First-principles data

r²SCAN predicts that a neutral As vacancy in Cu5SnAs in P4/mmm (28-atom cell, from the pure elements) has a ΔE_f of 1.56 eV. r²SCAN predicts that the (100) surface of Ta4Co5 in I4/mmm (16.0 Å film) has an electronic density of states near the Fermi level (within about 0.2 eV) of 0.870 states/eV per atom. PBEsol predicts that a neutral Zn interstitial in Zn₃S₂Se in P6₃mc (48-atom supercell) has a calculated largest E_g near the Fermi energy of 0.402 eV and a calculated electronic gap between occupied and empty levels of 0.039 eV. HSE06+D3(BJ) predicts that a sheet of Mn2CoO6 in C2/m (2 layers) (remark: not the ground state) has a largest on-site spin moment of 2.806 Bohr magnetons. r²SCAN gives Pb substituting for Sn in SrSnF6 in P312 (1 in 6) a calculated largest E_g near the Fermi energy of 5.036 eV and a calculated electronic gap between occupied and empty levels of 5.036 eV. LDA gives the (100) facet of Hf₂AlSi₂ in Immm (3.8 Å slab) (remark: doubtful: the cells may differ in a second way, such as a distortion that only some of them made, so their differences needn't come from the stated change) an electronic density of states near the Fermi level (within about 0.2 eV) of 0.736 states/eV per atom. r²SCAN gives the (100) facet of AgCu₉ in Cmmm (7.3 Å slab) a mean nearest-neighbour (NN) spacing of 2.486 Å, a z_max − z_min of the slab's atomic positions of 6.002 Å and a shortest interatomic distance of 2.443 Å. r2SCAN+D3(BJ) predicts that a neutral P interstitial in ordered AlP₀.₁₂₅As₀.₈₇₅ in R3 (64-atom cell, chemical potentials of the pure elements) (remark: doubtful: it includes the strain energy of another functional's geometry) has a ΔE_f of 2.24 eV.